DFT results

When a copper–zinc defect pair (Cu_i–Zn_Al) in corundum (aluminium oxide) (charge 0, atom: Al with 6 O at 1.78 to 2.17 Å and 1 Cu at 2.17 Å, 2.2 Å from the defect) is calculated with PBEsol ΔSCF on r2SCAN geometries (remark: such values missed their lab check, which had only other elements), the Al 2p binding energy shift with respect to the pristine bulk is -0.29 eV. We ran DFT-HSE06 on an O vacancy with added H near the interface of amorphous Al2O3 on β-Ga2O3(-201) (at a depth of 3.3 Å inside the β-Ga2O3, measured from interface 1) (remark: one site in one model; the passivant doesn't stay bonded at the defect; not checked against measurements) and found that its passivation reaction energy (negative if exothermic) exchanging atoms with H2 molecules (Fermi level at mid-gap of β-Ga2O3) is -0.32 eV. When a substitutional calcium atom (Ca_C) in diamond (carbon) (q = +2, 2S = 2, no scattering by free electrons or holes) is calculated with HSE06 (partly with r2SCAN force constants) + T-matrix and Boltzmann transport (remark: the same calculation in r2SCAN missed its lab check on dopants that give free carriers; leaves out scattering by the defect's spin or reorientation; may not be converged in the phonon mesh; rough, as its spin state depends on the k-points), the lattice heat conductivity for 1 × 10¹⁷ defects per cubic centimetre at 300 K is 2590 W m⁻¹ K⁻¹, the κph (T = 300 K, n_def = 1 × 10¹⁸ cm⁻³) is 2390 W m⁻¹ K⁻¹, the phonon thermal conductivity at 300 K and a defect density of 1 × 10¹⁹ cm⁻³ is 1580 W m⁻¹ K⁻¹ and the lattice thermal conductivity (LTC) with 1 × 10^20 defects/cm^3 at T = 300 K is 504 W m⁻¹ K⁻¹. When the reaction Ga(CH3)3(g) → Ga(CH3)2* + CH3* (dissociative adsorption; Ga(CH3)2 goes to the Sb atom and CH3 to the In atom) at two bonded surface atoms (bare In and bare Sb) on clean InSb(110) surface (lateral cell area of 1.80 nm²) is calculated with HSE06-D3(BJ)//r2SCAN+rVV10 (remark: not checked against measurements), the E_ads before reaction (negative = bound) is -0.81 eV and the reaction energy with the separated reactants as the zero of energy, to the product is -1.16 eV. We ran BEEF-vdW on rescaled rev-vdW-DF2 geometries on Si out-diffusion at the N-terminated ε-TaN(10-11) surface (1.2 silicon atoms per square nanometre, from its most stable site 2.15 to 4.3 Å down to its most stable site on the surface) (remark: not checked against measurements; a host atom moved far off its site; metastable, as a structure with a displaced host atom lies over 1 eV lower; the saddle leads to a state with a displaced host atom; not the effective barrier, as the route passes a lower minimum that would trap the atom) and found that its saddle-point energy relative to the initial site, ZPE not included is 0.46 eV. When an N atom (in C4H11N2Zr; bonded to 2 C and Zr) of the adsorbed product of the step O-Zr(NMe2)3* → O-Zr(NMe2)(NMeCH2)* + HNMe2 (earlier: Zr(NMe2)4 binds at O-H and loses NMe2 as HNMe2) on ZrO2(-111) (monoclinic, hydroxylated, bridging OH at 4.5 nm⁻²) (surface concentration Γ = 0.75 nm⁻²) is calculated with r2SCAN+rVV10 (remark: the product may have lower forms), the length of the N–C bond is 1.44 Å, the length of the N–Zr bond is 2.03 Å and the height relative to the topmost heavy atom of the surface before adsorption is 2.4 Å. We ran ωB97X-D3(BJ) on gaseous Mo(CH3S)Cl3 and found that its dipole moment μ is 2.83 D. We ran rev-vdW-DF2 on an adatom of S on free-standing monolayer 1T-PtSe2 (remark: depends on the cell's size; not checked against measurements) and found that its binding energy of the free neutral atom to the sheet (positive if bound) is 2.72 eV. When the reaction Ru(EtCp)2* → Ru(EtCp)* + (EtCp)* on Al-terminated RuAl(100) precovered with 4.3 C2H5 per nm² (1.61 nm² cell) is calculated with RPBE//rev-vdW-DF2 (remark: the saddle has no imaginary mode on a rigid slab; DFT didn't follow the whole path), the transition-state energy referenced to the vapour-phase reactant is 4.51 eV. We ran r2SCAN+rVV10 on the reaction SiH2(NEt2)2 → SiH2(NEt2)* + NEt2* (dissociative adsorption) on bare β-Si3N4(0001) (lateral cell size 1.50 nm²) and found that its calculated HOMO–LUMO gap of the thin slab before reaction (including surface states) is 2.87 eV. When S on O's site next to S on O's site in monoclinic HfO2 [P21/c] (charge -1, spin 1/2, on the O site with 3 Hf at a mean 2.08 Å and the O site with 3 Hf at a mean 2.08 Å, about C1 symmetry, nucleus: Hf with 5 O at 2.08 to 2.38 Å and 2 S at 2.41 to 2.45 Å, with the most spin) is calculated with DFT-HSE06 (remark: hardly checked against measurements for such a metal; the orbital term is left out, and may be large; the isotropic part lacks core polarization), the smallest-magnitude principal value of the ¹⁷⁷Hf hyperfine tensor is 28.1 MHz, the intermediate-magnitude principal value of the ¹⁷⁷Hf hyperfine tensor is 29.1 MHz and the ¹⁷⁷Hf principal hyperfine coupling constant (largest in magnitude) is 56.8 MHz. When Cl:CdSe in the wurtzite (P6₃mc) phase at [Cl] = 1.1×10²¹ cm⁻³ (6.25% of the Se sites) (periodically repeated neutral impurity, at the pure host's r2SCAN+rVV10 lattice constants, SOC not included) is calculated with HSE06 on r2SCAN geometries (remark: not checked against measurements), the Fermi level relative to the conduction band minimum in the rigid-band model of the undoped host with the same number of electrons is 1.535 eV and the DOS at the Fermi level in the rigid-band approximation (undoped host, same electron density) is 2e+21 per eV per cm³.